Computed values

crystal, space group, case, method, remark, highest optical phonon frequency at Γ [1/cm]
tetragonal Cs2RuO2Cl4, "I4/mmm, tetragonal", -, PBEsol, without LO-TO splitting, 894
tetragonal Cs2GeCl5I, "I4mm, tetragonal", -, r2SCAN, without LO-TO splitting, 298
cubic ZrV3, "Fm-3m, cubic", with the lattice vectors of TiV3, PET-MAD-S 1.6 (machine-learned potential), without LO-TO splitting, 259
ZnAl2SnSb4, I-42m, -, PET-OMAD-S (machine-learned potential), without LO-TO splitting, 312
rhombohedral Mg3Sb2O8, "R-3m, rhombohedral", -, PET-OMAD-S+D3(BJ) (machine-learned potential), without LO-TO splitting, 762
InGaPBi, P3m1, on the lattice of InGaPSb, PBEsol, without LO-TO splitting, 339
hexagonal LiSrP, "P-6m2, hexagonal", +2.4% equibiaxial strain in (11-20), PBEsol, without LO-TO splitting, 427
cubic MnPt3, "Pm-3m, cubic", with the lattice vectors of MnFe3, r2SCAN, without LO-TO splitting, 293
TiSi2-type TiGe2, -, "[001] axis strained by -1.5%, remaining dimensions unchanged", PET-OMAD-S (machine-learned potential), without LO-TO splitting, 332
tetragonal MoZnAl2, "I4/mmm, tetragonal", -, PBEsol, without LO-TO splitting, 391
tetragonal InBN2, "P-4m2, tetragonal", -0.75% equibiaxial strain in (110), r2SCAN, without LO-TO splitting, 898
CdSiO3, Ibam, on the lattice of ZnSiO3, r2SCAN, without LO-TO splitting, 1065